First-principles data

[RPBE] Os(0001) at 90 °C and 10000 Pa: lowest exchange energy with the second layer = 0.00 eV, barrier of O + H = 1.67 eV, barrier of OH + H = 0.80 eV
[HSE (32% exact exchange) defect energies with charge neutrality] 10^17.9 cm⁻³ Si in AlGaN with 32% Al, grown at 1050 °C and Δμ(N) = −1.1 eV: log10 of the free electrons per cm³ = 17.74, log10 of the cation vacancies per cm³, bound ones included = 10.71, supersaturation of the donor = -0.200 eV
[GGA-PBE] hexagonal AcIr2Al3 (P6/mmm): volume = 19.1 Å³ per atom
[PBEsol] Al2O3: α-Al2O3 with 1 N added and 3 O removed, in charge state +1, structure 3ea588: energy from the start = 0.03 eV
[r2SCAN meta-GGA] rhombohedral BaTiF6 (R-3m): hole self-trapping energy = 1.44 eV, depth of the self-trapped hole's level = 3.62 eV, hole hopping barrier = 0.05 eV
[r²SCAN+rVV10] hexagonal ThIr3Si2 (P6/mmm): magnetic moment = 0.00 μB per atom
[r²SCAN+rVV10] orthorhombic HgCl2 (Pnma): formation energy = -0.84 eV per atom; vs measured: formation enthalpy = -53.6 kcal/mol (298 K)
[r2SCAN meta-GGA] cubic CaGdPt2 (Fm-3m): magnetic moment = 1.81 μB per atom